{"compound": "SrTiO3 perovskite", "system": "(001) film clamped to the lattice of CaRuO3, space group I4cm, pseudocubic axes a ≤ b, single domain at 0 K and fixed strain", "method": "r2SCAN+rVV10 with PBEsol's Born charges and ε∞", "remark": "this method missed its lab check; the cell is polar, so this may be a frozen ferroelectric's response; r2SCAN+rVV10 missed a lab check of how strain shifts anatase's soft mode; omits the quantum motion that keeps real SrTiO3 non-polar", "out-of-plane ΔP at 1 MV/cm (softer polarity) [μC cm⁻²]": 6.29, "out-of-plane energy storage density at 1 MV/cm (softer polarity) [J/cm³]": 3.44}